r²SCAN predicts that the neutral Sb_Sr defect in Sr2ScSbO6 (I4/m) (30-atom simulation cell) has a net spin magnetisation per cell of 1 Bohr magnetons and a maximum site-projected spin moment of 0.231 Bohr magnetons.
HSE predicts that the (111) surface of Co6BSn2 (Fm-3m) (12.9 Å film) has a density of electronic states g(E) within roughly 0.2 eV on either side of the Fermi level of 0.168 states/eV per atom, a spin polarization near EF of 36.93 % and a maximum site-projected spin moment of 1.918 Bohr magnetons.
r2SCAN+D3(BJ) gives a free-standing 2D crystal of TaMoS3Se (Cm) (N = 2 layers) an energy of cleavage of 0.5 J/m².
HSE06+D3(BJ) predicts that LaSc3I4Br4 (Cm) has a density of electronic states g(E) within roughly 0.4 eV on either side of the Fermi level of 0.458 states/eV per atom.
r²SCAN predicts that the Ga_Zn defect in Sc4Zn (I4/mmm) (1/5 substitution) has a density of electronic states g(E) within roughly 0.4 eV on either side of the Fermi level of 1.323 states/eV per atom.
r2SCAN+D3(BJ)-ATM gives WRu2Zn (P4/mmm) a volume of 14 Å³/atom.
MS1 predicts that a free-standing 2D crystal of Hf4ZrSe8Te2 has a calculated energy gap between occupied and unoccupied states of 0.187 eV.
r²SCAN predicts that the Cl_S defect in MgCdSSe (Pmc2_1) (1/8 substitution) has a calculated widest gap in the density of states around EF of 2.283 eV and a calculated energy gap between occupied and unoccupied states of 0.000 eV.
HSE predicts that the neutral V_La defect (14-fold site) in La6CoTe2 (P31m) (27-atom cell, chemical potentials of the pure elements) (remark: doubtful: it includes the strain energy of another functional's geometry) has a formation enthalpy of 1.4 eV.
GGA-PBEsol gives Zn substituting for Sn (site 1 of 3) in Sr2MgGa3Sn4 (C222) (1 in 12) a substitution energy E_sub of -0.1 eV.
GGA-PBEsol gives ZrTa2NbN4 (110) (P4mm) (11.0-Å-thick slab) (remark: doubtful) a density of electronic states g(E) within roughly 0.2 eV on either side of the Fermi level of 0.379 states/eV per atom.
PET-OMat-S (machine-learned potential) predicts that the Sn_Si defect in W2Mo4C5Si (P3m1) (1/4 substitution) has a substitution energy E_sub of 2.0 eV.
r²SCAN gives the neutral In_Ga defect (site 2 of 5) in ordered BaIn0.5Ga3.5 (P-4m2) (30-atom cell, chemical potentials of the pure elements) a formation enthalpy of 0.1 eV.
r²SCAN predicts that PtNiSb4 (P2/m) has a minimum interatomic distance of 2.526 Å.
r²SCAN predicts that a (110)-oriented slab of ScAu (about 14 Å thick, with manganese in place of the outermost scandium) has a density of electronic states g(E) within roughly 0.2 eV on either side of the Fermi level of 0.515 states/eV per atom, a spin polarization near EF of -4.17 % and a maximum site-projected spin moment of 4.350 Bohr magnetons.
r2SCAN+D3(BJ) gives the Sn_In defect (site 3 of 8) in ordered In2S1.5Se1.5 (Pm) (1/16 substitution) a calculated widest gap in the density of states around EF of 1.060 eV and a calculated energy gap between occupied and unoccupied states of 0.000 eV.